* ordered Zr$_{1.5}$Ti$_{0.5}$Bi in #71, (101) face, half a plane of Ti termination above Zr: DFT (r2SCAN) electron work function 3.33 eV
* LaPtO3 in Pbcm, (110) surface, ending in 2 O over La: DFT (r2SCAN) electron work function 4.02 eV
* Mn2FeSi in F-43m, (111) surface, ending in Mn over Fe: DFT (r2SCAN) electron work function 3.67 eV
* Ca$_{12}$Zn$_5$In in #71, (011) face, Ca termination above Zn: DFT (r2SCAN) electron work function 2.73 eV
* LaIr$_3$Si$_7$ in #167, (11$\bar{2}$3) face, Si termination above La: DFT (r2SCAN) electron work function 3.46 eV
* Ti$_4$IrAg in #123, (101) face, Ti termination above Ti and IrAg: DFT (r2SCAN) electron work function 3.27 eV
* Yb$_2$MgSi$_2$ in #127, (110) face, 2 Mg termination above Yb: DFT (r2SCAN) electron work function 3.55 eV
* Sc$_3$Bi$_2$Te in #12, (10$\bar{1}$) face, Sc$_3$Bi$_2$Te termination above Sc$_3$Bi$_2$Te: r2SCAN+rVV10 electron work function 3.71 eV
* Heusler Ni2NbGa in Fm-3m, (100) surface, ending in half a plane of Ni over NbGa: DFT (r2SCAN) electron work function 4.52 eV
* CoRu7 in P-6m2, (10-10) surface, ending in CoRu over 2 Ru: DFT (r2SCAN) electron work function 4.87 eV
* Ti$_3$WB$_4$ in #6, (012) face, 2 B termination above TiW: DFT (r2SCAN) electron work function 4.43 eV
* Fe3Ge in Pm-3m, (110) surface, ending in 2 Fe over FeGe: DFT (r2SCAN) electron work function 4.00 eV